DFT results

1. pristine copper (111) substrate, O atom (in NO; bonded to N) of reacted FNO (split into F (on Cu) and NO (on Cu)), coverage = 1.14/nm2: PBEsol ΔSCF on r²SCAN+rVV10 geometries (remark: not checked against measurements; other products may be lower) O 1s CLS vs. N-bonded O in gas-phase FNO (WF of the adsorbate-free surface added) -8.02 eV
2. gaseous CH2ClI, name: chloroiodomethane: r²SCAN-D4//ωB97X-D3(BJ) (remark: this method's mean absolute error is over its lab check's limit) VIE 9.55 eV
3. reduced-density amorphous InGaZnO₄ (ρ = 4.75 g cm⁻³), 24 In atoms, quenched structure 4, no defects: r2SCAN meta-GGA (remark: not checked against measurements; a learned potential made the glass) mean initial-state ΔEB(In 1s) for the 4 sites with In–O coordination number 4 (zero at the mean of all In sites) 0.07 eV, mean initial-state ΔEB(In 1s) for the 19 sites with In–O coordination number 5 (zero at the mean of all In sites) -0.04 eV
4. H-terminated Si(100)-(2×1), one H per dimer atom, etch step (*Si)2(*SiH)SiH + HF(g) + HF(g) → (*Si)2(*SiH)SiF + HF(g) + H2(g) (HF replacing H, with a second HF as the proton's relay), 1.18 nm² surface cell: ωB97M-V//r²SCAN+rVV10 with a CCSD(T) cluster correction (remark: r2SCAN+rVV10 missed its lab check on barriers) activation energy Ea, referenced to the adsorbed state 1.62 eV, transition-state energy vs. reactants at infinite separation 1.17 eV, Ea,rev (from the adsorbed products) 2.50 eV
5. an extra Y atom in hydrogenated amorphous silicon carbonitride (SiCN:H) with 39% H, charge +1, mean over cells: DD-PBE0 on r²SCAN geometries (remark: not checked against measurements; the glass is a bond-switching model; a lower path may be missing) effective migration barrier over 10 Å, measured from the lowest site 3.82 eV
6. silanol-terminated SiO₂ (α-cristobalite, (101) face) with 4.9 single ≡Si–OH sites per nm², intact adsorbed HexSH, coverage = 0.61/nm2: r²SCAN on r²SCAN+rVV10 geometries ΔE_vac relative to the adsorbate-free surface -0.07 eV
7. single Zr dopant replacing a host atom 2.1 Å under the Mo(110) surface: rev-vdW-DF2 Zr height above the topmost atoms of the clean surface -2.12 Å, Zr off-centering distance 0.00 Å, distance from the zirconium atom to its nearest molybdenum neighbor 2.74 Å, Bader effective charge of Zr 1.04 e, maximum host-atom displacement Δr_max 0.10 Å
8. amorphous Ga2O3, Ga atom (bonded to 5 O; 3.75 Å from the defect) at interstitial H (charge -1; as H on metal; nearest metals Ga at 1.6 Å, Ga at 2.1 Å, Ga at 2.8 Å, Ga at 2.8 Å and Ga at 3.5 Å): r2SCAN meta-GGA (remark: not checked against measurements; a learned potential made the glass; usually not the lowest form at this charge; without the cell's charged background, about 0.2 eV higher per unit of positive charge; with the core hole its sign may differ) initial-state Ga 1s core-level binding energy shift relative to the Ga average in the defect-free film -0.52 eV, initial-state contribution to the Ga 1s binding energy shift, referenced to the same atom with no defect present -0.29 eV
9. 4H-SiC (P63mc), Cl on C's site next to a vacancy of C, on the hexagonal site of C and the hexagonal site of C, net spin 0 μB at charge +1 and 1 μB at charge 0: r2SCAN meta-GGA (remark: such energies were too low in their lab check) Eem^vert (e⁻ capture, initial q = +1) 0.09 eV, vertical excitation energy from the defect level to the CBM, initial charge state 0 1.24 eV, vertical photoluminescence energy for hole capture at charge 0 1.36 eV, vertical photoionization energy for hole emission from charge state +1 2.52 eV
10. free-standing HfO₂ slab (parent phase: polar orthorhombic Pca21, orientation: (100), cation layers: 6), polar axis [001], no adsorbates: r²SCAN+rVV10 (remark: not checked against measurements) surface formation energy (mean of both faces) 1.99 J m⁻², relative energy ΔE referenced to monoclinic P21/c bulk 566.9 meV per cation, parent-crystal ΔE vs. bulk monoclinic (P21/c) 44.8 meV per cation, unsigned vacuum potential jump ΔV_vac between opposite faces 0.00 eV
11. amorphous indium zinc oxide with an atomic In:Zn ratio of 5:1, O atom (bonded to 3 In; to 4 In without the defect; 2.98 Å from the defect) at interstitial H (charge -1; as H on metal; nearest metals In at 1.8 Å, In at 2.6 Å, In at 2.7 Å, In at 3.0 Å and In at 3.1 Å): LAK on r²SCAN geometries (remark: such values missed their lab check; a learned potential made the glass; usually not the lowest form at this charge) C_Q (e²qQ/h) of ¹⁷O 3.23 MHz
12. gaseous Ir(acac)(CO)2, 10 Pa in 100 Pa of N2, acac: acetylacetonate: unimolecular rate theory on PBE0-D3(BJ) (remark: the same calculation in ωB97M-V missed its lab check on main-group rates) log10 of the upper-bound overall first-order rate of one-step unimolecular decomposition in s⁻¹ at 100 °C -23.8, log10 of the upper-bound overall first-order rate of one-step unimolecular decomposition in s⁻¹ at 200 °C -14.8, log10 of the upper-bound overall first-order rate of one-step unimolecular decomposition in s⁻¹ at 300 °C -9.0, log10 of the upper-bound overall first-order rate of one-step unimolecular decomposition in s⁻¹ at 400 °C -5.0, conservative (lower-bound) decomposition temperature, total one-step unimolecular rate of 0.01 s⁻¹ 500 °C
13. an adlayer of CHC on Sc/Si-terminated ScSi(010) (axes c < a < b), 1.16 nm² cell: rev-vdW-DF2 (remark: not checked against measurements; the surface itself rearranges) mean reaction energy per adsorbate for forming the adlayer from CH₄(g) and H₂(g), at 7.7 nm⁻² 3.43 eV
14. (Al, Ta) co-doped rutile TiO₂ with 1 Al and 1 Ta on Ti sites in 8 formula units, SnO₂-clamped (101) epitaxial film, most stable arrangement identified, space group P1, ideal rutile axis convention, fixed-strain monodomain values at 0 K: DFT (PBEsol) (remark: the same calculation in r2SCAN+rVV10 missed its lab check; for one orientation of the dopants; the cell is polar, so this may be a frozen ferroelectric's response; undoped rutile TiO2 comes out much too soft) average static dielectric constant 93.7, out-of-plane static dielectric constant 84.8, static relative permittivity along the a axis 89.1, static dielectric constant along b 108, εc(0) 84.0
15. zinc-blende InAs, interstitial Mg atom (Mgᵢ): r²SCAN+rVV10 with HSE06 band edges + a hydrogenic model with r²SCAN's band mass (remark: a lower state may be missing; spin-orbit coupling matters here, and is left out; this method missed its lab check) E(+2/+1) - E_VBM 0.41 eV, E_CBM - E(+2/+1) 0.01 eV, E(+1/0) - E_VBM 0.42 eV, E_CBM - E(+1/0) 0.00 eV
16. Sc-doped polar orthorhombic ZrO₂ (Pca2₁) with Sc on 6.25% of cation sites and charge-compensating vacancies on 1.56% of O sites, (001) film, 0% biaxial strain, Zr₃₀Sc₂O₆₃ SQS cell, homogeneous polarization switching via the tetragonal phase: r²SCAN+rVV10 mean anion travel with respect to the cation sublattice 0.541 Å, average dynamical charge per anion along the switching path -1.97 e
17. acetic acid adsorbed on hydroxylated hexagonal La2O3(0001), with 10.0 OH per nm², undissociated, 0.83 molecules/nm²: rev-vdW-DF2//r²SCAN+rVV10 (remark: not checked against measurements; one of several forms of this termination; the surface is metastable, as it has a lower form; at best metastable, as a reacted form is lower in r2SCAN+rVV10; a bond of the surface opens) binding energy to the surface (negative if bound) -0.66 eV
18. cyclo[C(CH₃)(SiCl₂)CHCHCHCH]* → cyclo[C(CH₃)(SiCl)CHCHCHCH]* + Cl* on Si-terminated PtSi(011) (b < a < c): harmonic transition-state theory on RPBE//rev-vdW-DF2 (remark: the surface itself rearranges) lg(k_rev/s⁻¹) at 300 °C, site-normalised, unit coverages 7.9
19. amorphous In-Ga-Zn-O (In:Ga:Zn = 10:1:1), H atom (neighbours In at 1.85 Å (which has 5 O), In at 2.28 Å (4 O); nearest O at 2.57 and 2.78 Å) at interstitial H (charge -1; as H on metal; nearest metals In at 1.9 Å, In at 2.3 Å, In at 2.9 Å, Ga at 3.1 Å and Ga at 3.4 Å): r2SCAN meta-GGA (remark: such values missed their lab check, which had only other elements; a learned potential made the glass; usually not the lowest form at this charge) ²H quadrupolar coupling constant (C_Q) 0.036 MHz, asymmetry ηQ of the quadrupole coupling tensor 0.47
20. amorphous Si₃N₄ with 4.3×10¹⁴ cm⁻² NH₂ and 4.3×10¹⁴ cm⁻² NH, bis(cyclopentadienyl)ruthenium adsorbed, supercell area 1.16 nm², p_gas = 10 Pa: transition-state theory on optB88-vdW//r²SCAN+rVV10 (remark: not checked against measurements; one patch of a glass that a learned potential made; the slab has a lower form) log10(θ) at adsorption-desorption equilibrium for the intact molecule, 250 °C, reactions ignored -4.8
21. Ta-substituted Al₃Ta(110) (Al-terminated, one Al → Ta, site depth 1.1 Å): r²SCAN+rVV10 on rescaled rev-vdW-DF2 geometries (remark: the same calculation in rev-vdW-DF2 missed its lab check on pure metals) substitution energy E_sub (Ta on the Al site, elemental solid reference states) 0.93 eV, solute segregation energy (zero at the corresponding site 4.0 Å deep, negative where this site is more stable) -0.06 eV
22. free-standing (0001) film of 8 cation layers cut from layered hexagonal (P63/mmc) ZnO, bare slab, Miller indices for a 3.4 × 3.4 × 4.4 Å cell: r²SCAN+rVV10 (remark: this method missed its lab check) relative change in interlayer spacing from the bulk value for cation layers 1 and 2 (layer 1 at the surface, mean of the two faces) -2.2 %, relative change in interlayer spacing from the bulk value for cation layers 2 and 3 (layer 1 at the surface, mean of the two faces) 0.6 %, relative change in interlayer spacing from the bulk value for cation layers 3 and 4 (layer 1 at the surface, mean of the two faces) -0.1 %, relative change in interlayer spacing from the bulk value for cation layers 4 and 5 (layer 1 at the surface, mean of the two faces) 0.2 %
23. hexagonal GaN, As incorporated on the N sublattice (As_{N}), charge state q = 0: HSE06 (partly with r²SCAN force constants) + T-matrix (remark: not checked against measurements) phonon frequency at the scattering resonance 3.4 THz
24. CH₂CNCH* → CHCNCH* + H* on Al/Ir-terminated IrAl(110): RPBE//rev-vdW-DF2 reaction barrier measured from the adsorbed reactant 0.58 eV